First-principles data

r2SCAN on r2SCAN+rVV10 geometries run on porous OSG (SiCOH) with CH3/Si = 2/3 (Si27C18O45H54 cell), reaction Si-CH3 + HCl → Si-Cl + CH4 of one molecule with one Si-CH3 bond, attack at the Si of one SiO3C1 unit, 1.84 Å bond picked for low final-state energy, leaving C attached to 3 H and 1 Si at 110°, 111° and 111° to this bond (remark: not checked against measurements; the glass is a bond-switching model) finished: encounter complex energy relative to the infinitely separated molecule and glass = -0.25 eV
rev-vdW-DF2 on r2SCAN+rVV10 geometries run on amorphous hydrogenated silicon carbonitride (a-SiCN:H) containing 39 at.% hydrogen (Si36N22C28H54 model), reaction Si-CH3 + HBr → Si-Br + CH4 of one molecule with one Si-CH3 bond, at one 1.88 Å Si–C linkage selected for a low-energy saddle point, target Si bonded to 1 N and 3 C, leaving C to 3 H and 1 Si, with Si–C–X angles of 106°, 112° and 116° (remark: not checked against measurements; the glass is a bond-switching model) finished: encounter complex energy relative to the infinitely separated molecule and glass = 0.10 eV